Calculated properties

1. KNbS2 in P63/mmc, temp. 600 K: DFT-r2SCAN phononic part of the thermal conductivity 5.6 W m⁻¹ K⁻¹, lattice thermal conductivity κl in the absence of isotopic disorder 5.6 W m⁻¹ K⁻¹, lattice thermal conductivity of a polycrystal with 100 nm grains 4.3 W m⁻¹ K⁻¹, thermal diffusivity of the lattice 2.8 mm²/s, CV per unit volume 1.99 MJ/(m³ K), specific-heat-weighted anharmonic phonon linewidth in percent of frequency 1.7
2. B11 ZrAg in P4/nmm: DFT-r2SCAN dω/dP of the highest-frequency phonon 2.7 cm-1/GPa, Grüneisen parameter of the highest-frequency mode 1.46, smallest Gruneisen parameter of phonon modes at 50 cm-1 and above 1.46, B0 115 GPa
3. Ga2SiTe in I-42d, electrons as charge carriers: HSE06+SOC Seebeck coefficient S at T = 600 K and doping concentration 1e+18 cm⁻³ -643 μV/K, Seebeck coefficient S at T = 600 K and doping concentration 1e+19 cm⁻³ -445 μV/K, Seebeck coefficient S at T = 600 K and doping concentration 1e+20 cm⁻³ -254 μV/K, Seebeck coefficient S at T = 600 K and doping concentration 1e+21 cm⁻³ -100 μV/K
4. sillimanite (Al2SiO5): DFT-r2SCAN high-frequency dielectric constant 2.74, ionic contribution to the dielectric constant 4.24, refractive index n 1.66, optical birefringence 0.018, reflectance R (hν < Eg) 0.061, αe 7.28 Å³ per formula unit; vs measured: refractive index = 1.66 (sillimanite, at 589 nm, single average value), size of the birefringence = 0.02 (sillimanite, single crystal, at 589 nm)